formula; symmetry; case; functional; remark; result
zircon-type ZrSiO4; -; Zr vacancy defect, spin magnetic moments of 1 and 0 μB in charge states +1 and 0, respectively; r2SCAN meta-GGA; "the spin is unsure; such values missed their lab check"; "effective phonon energy at charge +1, +1/0 configuration coordinate 34 meV; Franck–Condon shift dFC in charge state 0, from the geometry of charge state +1 1.17 eV; Huang–Rhys factor on the q = 0 potential energy surface, starting from the q = +1 structure 21; effective phonon energy at charge 0, +1/0 configuration coordinate 50 meV; spectral width of the emission at T = 0 K (e⁻ capture, initial q = +1) 0.64 eV"
the reaction CH3O* → CH3* + O* on Al/Cu-terminated η2-CuAl(001) (axes b < c < a); -; -; harmonic transition-state theory on RPBE//rev-vdW-DF2; -; "log10 of the forward rate constant in s⁻¹ at 200 °C -0.5; log10 of the forward rate constant in s⁻¹ at 300 °C 2.2; log10 of the forward rate constant in s⁻¹ at 400 °C 4.1; log10(k_rev/s⁻¹) at 300 °C, per site at unit coverages -6.8"
a 3-atom Au cluster on Si(111), with one H on each top Si atom; -; lowest form found, including any reaction with the surface; DFT (PBEsol); "the same calculation in r2SCAN+rVV10 missed its lab check; it reacts with the surface, and a lower structure may well be missing"; −E_form per atom of the adsorbed cluster, relative to isolated adatoms (positive = stable) 1.01 eV
fluorinated wz-ZnO(10-10), 11.9 F/nm²; -; etch step *ZnF + *O + HF(g) + H2O(g) → *ZnF-F + *O-H + H2O(g), where F is shared with Zn and Zn (HF splitting its H-F bond over ZnF and O, with H2O as the proton's relay), one Zn whose initial neighbour distances are O 1.88, O 1.93, O 1.99, F 2.05 Å, in a 1.34 nm² cell; r2SCAN+rVV10; the surface is metastable, as it has a lower form; "interatomic distance between the newly bonded Zn and F atoms in the product 2.06 Å; interatomic distance between the newly bonded O and H atoms in the product 0.97 Å"
O-doped AlSb (F-43m, 6.25% of Sb sites substituted, 1.1×10²¹ cm⁻³); -; periodic neutral doping, host r2SCAN-rVV10 lattice, site symmetry 3m, without spin-orbit coupling; r2SCAN meta-GGA; not checked against measurements; "CBM-referenced L-valley energy of the dopant-free host 0.229 eV; Γ-valley energy relative to the conduction band minimum in the undoped host 0.626 eV"
3C-SiC; -; Mg incorporated on the Si sublattice, 3C polytype, charge 0, spin 1, about C3v symmetry, nucleus: C with 3 Si at 1.84 to 1.86 Å and 1 Mg at 2.14 Å, with the most spin, mean of 3 alike; PBEsol on HSE06 geometries; -; "carbon-13 contact hyperfine coupling 11.9 MHz; axial component b of the carbon-13 hyperfine tensor (A∥ = a + 2b) 15.3 MHz; atomic spin population (Voronoi partitioning) 0.337 electrons"
bare Cu(110); -; ordered monolayer of the carboxylic acid C13H26O2 (R-COOH → RCOO* + ½ H2, R = dodecyl), 3.72 molecules per nm², 1 per cell; r2SCAN+rVV10 on rev-vdW-DF2 geometries; "not checked against measurements; a thicker slab binds a little more weakly"; energy of reaction per attached molecule starting from the unfunctionalised substrate and the gas (negative if downhill) -2.35 eV
AlSb; F-43m; recoiling Al atom, bonded to 4 Sb, 144-atom cell at 0 K, kicked along [-1 -0.72 0.65], 11° from pointing at a bonded neighbour, on a line that passes 0.5 Å from the Sb atom 2.6 Å ahead, one trajectory after a recoil of 18.8 eV; r2SCAN molecular dynamics; -; "recoil atom kinetic energy after 37.23 fs 1.68 eV; recoil atom kinetic energy after 53.48 fs 4.80 eV; recoil atom kinetic energy after 80.61 fs 4.01 eV; recoil atom kinetic energy after 119.95 fs 3.67 eV; recoil atom kinetic energy after 182.78 fs 1.53 eV; recoil atom kinetic energy after 273.4 fs 0.07 eV"
pristine GaN (10-10) facet; -; "surface Ga atom (bonded to 4 N, and to Al of the adsorbate; 1.2 Å below the adsorbate-free surface's top heavy atom) beside intact adsorbed AlCl3, adsorbed at an areal density of 1.01/nm²"; r2SCAN ΔSCF on r2SCAN+rVV10 geometries; "its lab check passed, but had no case like this; at best metastable, as a reacted form is lower"; "Ga 2p3/2 binding energy shift relative to the substrate peak 0.22 eV; initial-state part of BE(Ga 2p3/2) − BE(substrate Ga 2p3/2) 0.28 eV; ΔBE_final(Ga 2p3/2) vs. substrate peak -0.06 eV"
the product complex of the gas-phase abstraction Ni(Me-amd)2 + OH → Ni(CH3NC(CH3)NCH2)(Me-amd) + H2O; -; "doublet; Me-amd: N,N'-dimethylacetamidinate"; ωB97X-D3(BJ); -; "C–H distance (bond broken in the reaction) 3.36 Å; bond order (Mayer) of the C–H bond broken on going from reactants to products 0.00; d(O–H) for the bond formed by the reaction 0.97 Å; Mayer bond order (MBO) of the O–H bond created during the reaction 0.98"
clean (111) surface of aluminum; -; "surface Al atom (bonded to 6 Al, and to Cl and Ti of the adsorbate; 0.3 Å above the adsorbate-free surface's top heavy atom) beside the adsorbed product of the step TiCl4 → TiCl3* + Cl*, adsorbed at an areal density of 0.91/nm²"; RPBE ΔSCF on r2SCAN+rVV10 geometries; "its lab check passed, but had no case like this; the product may have lower forms"; "Al 2p3/2 BE (vs. EF, one-point calibration to experiment) 73.13 eV; Al 2p3/2 binding energy shift relative to the substrate peak 0.48 eV"
bilayer of α-In2Se3-type Al2Te3 (fourfold side up) on α-In2Se3-type Al2Te3 (fourfold side down) sliding from AbBcA BaCcB to AbBcA CbAaC stacking; -; stacking notation starts at the bottom, capitals mark anions; rev-vdW-DF2; "not checked against measurements; sensitive to the choice of valence shells"; "EDW (shear wall, FK model) 0.745 eV/nm; γDW (tensile, Frenkel-Kontorova) 1.302 eV/nm; domain wall width w_tensile (FK model) 6.64 nm"
the gas-phase protolysis MoCl2F3 + HF → MoClF4 + HCl; -; -; transition-state theory with Eckart tunneling on PBE0-D3(BJ)//ωB97X-D3(BJ); the same calculation in ωB97M-V missed its lab check on rates; "log10 of the bimolecular rate constant in cm³/(molecule·s) at 100 °C (high-pressure limit) -13.7; log10 of the bimolecular rate constant in cm³/(molecule·s) at 200 °C (high-pressure limit) -13.6; log10 of the bimolecular rate constant in cm³/(molecule·s) at 300 °C (high-pressure limit) -13.6; log10 of the bimolecular rate constant in cm³/(molecule·s) at 400 °C (high-pressure limit) -13.5"
H-substituted Zn2SnO4 (P4122) (1.56% O-site substitution, [H] = 7.7×10²⁰ cm⁻³); -; periodic array of neutral dopants, site beside 3 Zn and 1 Sn, at the undoped r2SCAN lattice, site symmetry 1; r2SCAN meta-GGA; the same calculation in HSE06 missed its lab check; Δm*_opt/m*_opt due to SOC (rigid-band undoped host, same electron count) 0.0 %
B diffusion along the symmetric tilt grain boundary of hcp Ru with boundary plane (11-24) and tilt axis [1-100]; -; -; RPBE; the same calculation in r2SCAN missed its lab check; segregation energy relative to the most stable site in bulk Ru (negative = favourable) -2.11 eV
a-InGaZnO (In:Ga:Zn = 10:1:1); -; O atom (bonded to 4 In at 2.11 to 2.27 Å) (the lower in coupling of 2 such), sample 5, generated by quenching, no defect introduced; r2SCAN meta-GGA; "such values missed their lab check; a learned potential made the glass"; "electric quadrupole coupling constant C_Q of the O-17 nucleus 1.54 MHz; quadrupolar asymmetry 0.54"